compound; space group; system; theory; result
Ti2Cu; I4/mmm; Au-for-Cu substitution, x_Au = 20%; PBEsol; density of states within about 0.4 eV of the Fermi level 0.764 states/eV per atom
K2Pb3C3O9F2; P63/mmc; sheet, 2 layers; PBE+D3(BJ); ionization potential 5.10 eV
NaHF2; I4/mcm; neutral H interstitial, 32-atom cell, from the pure elements; r2SCAN; defect formation energy 5.27 eV
MgCdZnO3; P3m1; neutral missing Cd atom, 24-atom supercell, referenced to the pure elements; BLYP; defect formation energy 3.12 eV